GGA-PBE run on rhombohedral AgLi7O4 (R-3m, rhombohedral) finished: calculated density = 2.377 g/cm³, mean nearest-neighbour distance = 1.830 Å, lattice parameter a = 6.008 Å, cell length c = 14.78 Å, average of the 2 shortest interatomic distances from the Li site = 1.815 Å
GGA-PBE run on orthorhombic BrSbSr (Fmmm, orthorhombic) finished: calculated density = 4.641 g/cm³, mean nearest-neighbour distance = 3.008 Å, lattice parameter a = 7.673 Å, lattice parameter b = 9.235 Å, cell length c = 11.69 Å, average of the 4 shortest interatomic distances from the Sr site = 3.140 Å
GGA-PBE run on InGa3SbAs3 (Pmm2) finished: calculated density = 5.223 g/cm³, mean nearest-neighbour distance = 2.547 Å, lattice parameter a = 4.209 Å, lattice parameter b = 8.503 Å, cell length c = 5.956 Å, average of the 4 shortest interatomic distances from the Sb site = 2.731 Å
GGA-PBEsol run on tetragonal LiSc (P4mm, tetragonal) finished: calculated density = 2.020 g/cm³, mean nearest-neighbour distance = 2.998 Å, lattice parameter a = 3.277 Å, cell length c = 15.89 Å